Computed values

When MnCo₃Ga₄ (space group P4/mmm, No. 123) is calculated with r²SCAN, the states at the Fermi level per eV per atom of its element (Mn 3d) is 0.62, the states at the Fermi level per eV per atom of its element (Co 3d) is 0.49, the states at the Fermi level per eV per atom of its element (Ga 4s) is 0.015 and the states at the Fermi level per eV per atom of its element (Ga 4p) is 0.14. We ran r²SCAN on Au₁₃Ga₂ (space group P1̄, No. 2) and found that its states at the Fermi level per eV per atom of its element (Au 5d) is 0.090, its states at the Fermi level per eV per atom of its element (Ga 4s) is 0.12 and its states at the Fermi level per eV per atom of its element (Ga 4p) is 0.46. When Cu₅AgAu₂ (space group Pbam, No. 55) is calculated with r²SCAN, the states at the Fermi level per eV per atom of its element (Cu 3d) is 0.095, the states at the Fermi level per eV per atom of its element (Ag 4d) is 0.047 and the states at the Fermi level per eV per atom of its element (Au 5d) is 0.086. When FeAu₅ (space group P6̄2m, No. 189) is calculated with r²SCAN, the states at the Fermi level per eV per atom of its element (Fe 3d) is 0.80 and the states at the Fermi level per eV per atom of its element (Au 5d) is 0.082. We ran r²SCAN on Ca₂GaSi₂ (space group C2/m, No. 12) and found that its states at the Fermi level per eV per atom of its element (Ca 3d) is 0.39, its states at the Fermi level per eV per atom of its element (Ga 4s) is 0.063, its states at the Fermi level per eV per atom of its element (Ga 4p) is 0.27 and its states at the Fermi level per eV per atom of its element (Si 3p) is 0.29. We ran r2SCAN+U on Mn₃O₅ (space group P1̄, No. 2) and found that its states at the Fermi level per eV per atom of its element (Mn 3d) is 0.35 and its states at the Fermi level per eV per atom of its element (O 2p) is 0.15. We ran r²SCAN on LiBaTl₄ (space group Cmcm, No. 63) and found that its states at the Fermi level per eV per atom of its element (Ba 5d) is 0.55, its states at the Fermi level per eV per atom of its element (Tl 6s) is 0.062 and its states at the Fermi level per eV per atom of its element (Tl 6p) is 0.44. When YAuPb (space group F4̄3m, No. 216) is calculated with r²SCAN, the states at the Fermi level per eV per atom of its element (Y 4d) is 0.070, the states at the Fermi level per eV per atom of its element (Au 5d) is 0.004, the states at the Fermi level per eV per atom of its element (Pb 6s) is 0.00 and the states at the Fermi level per eV per atom of its element (Pb 6p) is 0.020. When Zr₂Cu₂Ag (space group P4/mbm, No. 127) is calculated with r²SCAN, the states at the Fermi level per eV per atom of its element (Zr 4d) is 1.56, the states at the Fermi level per eV per atom of its element (Cu 3d) is 0.16 and the states at the Fermi level per eV per atom of its element (Ag 4d) is 0.093. We ran r²SCAN on LaCo3Ga2 (space group P6/mmm) and found that its states at the Fermi level per eV per atom of its element (La 5d) is 0.31, its states at the Fermi level per eV per atom of its element (La 4f) is 0.055, its states at the Fermi level per eV per atom of its element (Co 3d) is 0.67, its states at the Fermi level per eV per atom of its element (Ga 4s) is 0.032 and its states at the Fermi level per eV per atom of its element (Ga 4p) is 0.22. When Ni12Ga3Sn (space group P4/mmm) is calculated with r²SCAN, the states at the Fermi level per eV per atom of its element (Ni 3d) is 0.61, the states at the Fermi level per eV per atom of its element (Ga 4s) is 0.11, the states at the Fermi level per eV per atom of its element (Ga 4p) is 0.14, the states at the Fermi level per eV per atom of its element (Sn 5s) is 0.088 and the states at the Fermi level per eV per atom of its element (Sn 5p) is 0.16. When YbNi₂P₂ (space group I4/mmm, No. 139) is calculated with r²SCAN, the states at the Fermi level per eV per atom of its element (Yb 5d) is 0.27, the states at the Fermi level per eV per atom of its element (Yb 4f) is 0.95, the states at the Fermi level per eV per atom of its element (Ni 3d) is 0.46 and the states at the Fermi level per eV per atom of its element (P 3p) is 0.20. We ran r²SCAN on Zn₈In (space group I4/mmm, No. 139) and found that its states at the Fermi level per eV per atom of its element (Zn 3d) is 0.008, its states at the Fermi level per eV per atom of its element (In 5s) is 0.081 and its states at the Fermi level per eV per atom of its element (In 5p) is 0.36. We ran r²SCAN on Mg₄NiPt₃ (space group I4/mmm, No. 139) and found that its states at the Fermi level per eV per atom of its element (Ni 3d) is 0.61 and its states at the Fermi level per eV per atom of its element (Pt 5d) is 0.24. We ran r²SCAN on LaMg₆Zn₂ (space group P4/mmm, No. 123) and found that its states at the Fermi level per eV per atom of its element (La 5d) is 1.43, its states at the Fermi level per eV per atom of its element (La 4f) is 0.11 and its states at the Fermi level per eV per atom of its element (Zn 3d) is 0.008. We ran r²SCAN on Zr₃CoZn (space group C2/m, No. 12) and found that its states at the Fermi level per eV per atom of its element (Zr 4d) is 1.22, its states at the Fermi level per eV per atom of its element (Co 3d) is 0.79 and its states at the Fermi level per eV per atom of its element (Zn 3d) is 0.024. We ran r²SCAN on Pd4Zn3In2 (space group C2/m) and found that its states at the Fermi level per eV per atom of its element (Pd 4d) is 0.18, its states at the Fermi level per eV per atom of its element (Zn 3d) is 0.007, its states at the Fermi level per eV per atom of its element (In 5s) is 0.067 and its states at the Fermi level per eV per atom of its element (In 5p) is 0.44. We ran r²SCAN on ordered Zr₀.₂₅Ti₀.₇₅Ru (space group Pmmm, No. 47) and found that its states at the Fermi level per eV per atom of its element (Zr 4d) is 0.19, its states at the Fermi level per eV per atom of its element (Ti 3d) is 0.28 and its states at the Fermi level per eV per atom of its element (Ru 4d) is 0.13. When Sc₆Ni₁₆Si₇ G-phase is calculated with r²SCAN, the states at the Fermi level per eV per atom of its element (Sc 3d) is 0.72, the states at the Fermi level per eV per atom of its element (Ni 3d) is 0.60 and the states at the Fermi level per eV per atom of its element (Si 3p) is 0.34. When Ba₈RhAgAu₂ (space group P2/m, No. 10) is calculated with r²SCAN, the states at the Fermi level per eV per atom of its element (Ba 5d) is 0.61, the states at the Fermi level per eV per atom of its element (Rh 4d) is 0.11, the states at the Fermi level per eV per atom of its element (Ag 4d) is 0.012 and the states at the Fermi level per eV per atom of its element (Au 5d) is 0.019. We ran r²SCAN on Y₂PtAl₆Ge₄ (space group R3̄m, No. 166) and found that its states at the Fermi level per eV per atom of its element (Y 4d) is 0.44, its states at the Fermi level per eV per atom of its element (Pt 5d) is 0.070, its states at the Fermi level per eV per atom of its element (Al 3p) is 0.12, its states at the Fermi level per eV per atom of its element (Ge 4s) is 0.019 and its states at the Fermi level per eV per atom of its element (Ge 4p) is 0.10. When Yb (space group Im3̄m, No. 229) is calculated with r²SCAN, the states at the Fermi level per eV per atom of its element (Yb 5d) is 0.48 and the states at the Fermi level per eV per atom of its element (Yb 4f) is 0.44. We ran r²SCAN on Mg₂NiIr₅B₂ (space group P4/mbm, No. 127) and found that its states at the Fermi level per eV per atom of its element (Ni 3d) is 0.80, its states at the Fermi level per eV per atom of its element (Ir 5d) is 0.40 and its states at the Fermi level per eV per atom of its element (B 2p) is 0.16. We ran r²SCAN on Pd₃Bi (space group P6₃/mmc, No. 194) and found that its states at the Fermi level per eV per atom of its element (Pd 4d) is 0.53, its states at the Fermi level per eV per atom of its element (Bi 6s) is 0.17 and its states at the Fermi level per eV per atom of its element (Bi 6p) is 0.64. We ran r²SCAN on ZrPt3Al2 (space group P63/mmc) and found that its states at the Fermi level per eV per atom of its element (Zr 4d) is 0.70, its states at the Fermi level per eV per atom of its element (Pt 5d) is 0.24 and its states at the Fermi level per eV per atom of its element (Al 3p) is 0.18. When UOs2 (space group Fd-3m) is calculated with r²SCAN, the states at the Fermi level per eV per atom of its element (U 6d) is 0.43, the states at the Fermi level per eV per atom of its element (U 5f) is 1.78 and the states at the Fermi level per eV per atom of its element (Os 5d) is 0.70. When Ni₄RuGa₅ (space group P4/mmm, No. 123) is calculated with r²SCAN, the states at the Fermi level per eV per atom of its element (Ni 3d) is 0.55, the states at the Fermi level per eV per atom of its element (Ru 4d) is 0.76, the states at the Fermi level per eV per atom of its element (Ga 4s) is 0.033 and the states at the Fermi level per eV per atom of its element (Ga 4p) is 0.21. We ran r²SCAN on Fe₄Ni₅Rh₄ (space group I4/m, No. 87) and found that its states at the Fermi level per eV per atom of its element (Fe 3d) is 0.32, its states at the Fermi level per eV per atom of its element (Ni 3d) is 0.38 and its states at the Fermi level per eV per atom of its element (Rh 4d) is 0.59. We ran r²SCAN on TmNiIn (space group P6̄2m, No. 189) and found that its states at the Fermi level per eV per atom of its element (Tm 5d) is 0.93, its states at the Fermi level per eV per atom of its element (Ni 3d) is 0.50, its states at the Fermi level per eV per atom of its element (In 5s) is 0.026 and its states at the Fermi level per eV per atom of its element (In 5p) is 0.72. When Nb₂MoCo (space group P4/mmm, No. 123) is calculated with r²SCAN, the states at the Fermi level per eV per atom of its element (Nb 4d) is 0.64, the states at the Fermi level per eV per atom of its element (Mo 4d) is 0.36 and the states at the Fermi level per eV per atom of its element (Co 3d) is 0.28. We ran r²SCAN on Y2Pd4InGe3 (space group P-4m2) and found that its states at the Fermi level per eV per atom of its element (Y 4d) is 0.73, its states at the Fermi level per eV per atom of its element (Pd 4d) is 0.31, its states at the Fermi level per eV per atom of its element (In 5s) is 0.048, its states at the Fermi level per eV per atom of its element (In 5p) is 0.31, its states at the Fermi level per eV per atom of its element (Ge 4s) is 0.039 and its states at the Fermi level per eV per atom of its element (Ge 4p) is 0.46. We ran r²SCAN on YPd4AuAl2 (space group I4/mmm) and found that its states at the Fermi level per eV per atom of its element (Y 4d) is 0.21, its states at the Fermi level per eV per atom of its element (Pd 4d) is 0.13, its states at the Fermi level per eV per atom of its element (Au 5d) is 0.049 and its states at the Fermi level per eV per atom of its element (Al 3p) is 0.29.